Simulation summary

Compound; Space group; Method; Remark; Result; measured
Cd7MgSeTe7; R3m; SevenNet-0 (machine-learned potential); -; "elastic tensor component C44 8.93 GPa; VRH Poisson's ratio 0.367; polycrystalline P-wave velocity 3.065 km/s; shear sound speed (polycrystalline) 1.405 km/s; Debye characteristic temperature from elastic data 143.7 K"; -
Ag4Pt4Bi; I4/mmm; PET-OMat-S (machine-learned potential); -; "elastic tensor component C44 36.27 GPa; VRH Poisson's ratio 0.385; polycrystalline P-wave velocity 3.347 km/s; shear sound speed (polycrystalline) 1.446 km/s; Debye characteristic temperature from elastic data 186.8 K"; -
RuAl4Ni5; P3m1; PET-OMat-S (machine-learned potential); -; "elastic tensor component C44 16.70 GPa; VRH Poisson's ratio 0.381; polycrystalline P-wave velocity 5.212 km/s; shear sound speed (polycrystalline) 2.284 km/s; Debye characteristic temperature from elastic data 326.5 K"; -
Y₂AsBi; P4/mmm; MACE-MPA-0 (machine-learned potential); -; "elastic tensor component C44 29.01 GPa; VRH Poisson's ratio 0.235; polycrystalline P-wave velocity 4.135 km/s; shear sound speed (polycrystalline) 2.435 km/s; Debye characteristic temperature from elastic data 263.1 K"; -
CoTaSi; R3̄m; PBEsol; -; "elastic tensor component C44 94.90 GPa; VRH Poisson's ratio 0.305; polycrystalline P-wave velocity 5.618 km/s; shear sound speed (polycrystalline) 2.978 km/s; Debye characteristic temperature from elastic data 402.5 K"; -
AsGaCl₆; R3̄; SevenNet-0 (machine-learned potential); -; "elastic tensor component C44 20.53 GPa; VRH Poisson's ratio 0.227; polycrystalline P-wave velocity 4.006 km/s; shear sound speed (polycrystalline) 2.382 km/s; Debye characteristic temperature from elastic data 268.6 K"; -
CsAsCl₆; R3̄m; PET-MAD-S 1.6 (machine-learned potential); -; "elastic tensor component C44 1.57 GPa; VRH Poisson's ratio 0.275"; -
Cd3Mg2S3Te2; I-4m2; PET-OMAD-S (machine-learned potential); -; "elastic tensor component C44 18.74 GPa; VRH Poisson's ratio 0.357; polycrystalline P-wave velocity 3.945 km/s; shear sound speed (polycrystalline) 1.859 km/s; Debye characteristic temperature from elastic data 206.2 K"; -
InAlO3; R3c; MACE-MPA-0+D3(BJ) (machine-learned potential); -; "elastic tensor component C44 91.20 GPa; VRH Poisson's ratio 0.267; polycrystalline P-wave velocity 7.022 km/s; shear sound speed (polycrystalline) 3.959 km/s; Debye characteristic temperature from elastic data 602.2 K"; -
Zn₄NiZr₅; P4/mmm; MACE-MPA-0 (machine-learned potential); -; "elastic tensor component C44 49.62 GPa; VRH Poisson's ratio 0.348; polycrystalline P-wave velocity 4.713 km/s; shear sound speed (polycrystalline) 2.276 km/s; Debye characteristic temperature from elastic data 289.9 K"; -
ZrSc₂MgO; P4/mmm; MACE-MPA-0 (machine-learned potential); -; "elastic tensor component C44 65.84 GPa; VRH Poisson's ratio 0.276; polycrystalline P-wave velocity 6.630 km/s; shear sound speed (polycrystalline) 3.690 km/s; Debye characteristic temperature from elastic data 461.5 K"; -
ordered Cd₀.₂Hg₀.₂Zn₀.₆Se; R3m; MACE-MPA-0 (machine-learned potential); -; "elastic tensor component C44 14.54 GPa; VRH Poisson's ratio 0.336; polycrystalline P-wave velocity 3.548 km/s; shear sound speed (polycrystalline) 1.763 km/s; Debye characteristic temperature from elastic data 198.1 K"; -
SiSn; P63mc; GFN1-xTB (tight binding); -; "elastic tensor component C44 19.70 GPa; VRH Poisson's ratio 0.340; hardness (Vickers, empirical estimate) 3.461 GPa; polycrystalline P-wave velocity 4.613 km/s; shear sound speed (polycrystalline) 2.273 km/s; Debye characteristic temperature from elastic data 251.8 K"; -
V2Ir3Ag; P4/mmm; PET-OMAD-S (machine-learned potential); -; "elastic tensor component C44 90.72 GPa; VRH Poisson's ratio 0.336; polycrystalline P-wave velocity 4.753 km/s; shear sound speed (polycrystalline) 2.365 km/s; Debye characteristic temperature from elastic data 327.5 K"; -
AlB2-type MnB₂; -; MACE-MPA-0 (machine-learned potential); "not the ground state; doubtful: it relaxed to a cell whose proportions differ from the given one's by over 8%"; "elastic tensor component C44 191.7 GPa; VRH Poisson's ratio 0.221; polycrystalline P-wave velocity 8.936 km/s; shear sound speed (polycrystalline) 5.350 km/s; Debye characteristic temperature from elastic data 915.0 K"; Debye temperature 630 K (calorimetric, low-temperature heat capacity)
Mg₄Sr₄Ba; I4/mmm; SevenNet-l3i5 (machine-learned potential); doubtful: it relaxed to a cell whose proportions differ from the given one's by over 8%; "elastic tensor component C44 11.94 GPa; VRH Poisson's ratio 0.326"; -